Formula & Space group & Case & Theory & Density of states within about 0.2 eV of the Fermi level [states/eV per atom] \\
\hline
WAg5 & R32 & - & r²SCAN & 0.918 \\
TaMo$_2$ intermetallic & Cmcm & on the lattice of WMo2 & AM05 & 0.496 \\